DFT results

At the r2SCAN level, orthorhombic Si2CGe (space group Pmm2, no. 25) shows an electronic density of states near the Fermi level (within about 0.4 eV) of 0.087 states/eV per atom.

According to HSE06, BaRhAl6 (space group P4/mmm) has an electronic density of states near the Fermi level (within about 0.4 eV) of 0.307 states/eV per atom.

According to HSEsol, hexagonal Cu3Sn intermetallic (space group P6_3/mmc, no. 194) has an electronic density of states near the Fermi level (within about 0.4 eV) of 0.206 states/eV per atom.

At the HSE06 level, neutral antisite iron on the hafnium sublattice (FeHf) in rhombohedral Hf2MoFe3 intermetallic (space group R-3m, no. 166) (24-site supercell) (remark: not the ground state) shows an electronic density of states near the Fermi level (within about 0.4 eV) of 0.381 states/eV per atom, a DOS spin polarization near EF of 29.85 %, a total magnetic moment per cell of 28.3 μB and a largest atomic spin magnetic moment of 3.355 μB.

At the PBEsol level, carbon incorporated on the boron sublattice (CB) in tetragonal magnesium scandium iridium boride (Mg2Sc2Ir4B) (space group I4/mmm, no. 139) (sublattice concentration 1/4) shows an electronic density of states near the Fermi level (within about 0.4 eV) of 0.311 states/eV per atom.

At the PBEsol level, tetragonal Ba4Sr8MgIn3 intermetallic (space group I4mm, no. 107) shows an electronic density of states near the Fermi level (within about 0.4 eV) of 1.073 states/eV per atom, a polycrystalline shear modulus in the Voigt-Reuss-Hill approximation of 9.76 GPa, a Hill-averaged Young's modulus of 24.33 GPa, a max. Γ phonon freq. (computed cell) of 158.9 cm^-1, a mixing energy relative to BaSr2Mg and BaSr2In in the P4mm structure of -3.935 meV per atom and a Poisson's ratio (Hill) of 0.246.

At the HISS level, Hg substituting for In in MgHf4InC2 (space group P-6m2) (1 in 4) shows an electronic density of states near the Fermi level (within about 0.4 eV) of 0.353 states/eV per atom.

According to HSE06, tungsten incorporated on the scandium sublattice (WSc) (12-fold site) in tetragonal Sc4PdIn3 intermetallic (space group P4/mmm, no. 123) (12.5% W doping) has an electronic density of states near the Fermi level (within about 0.4 eV) of 0.535 states/eV per atom.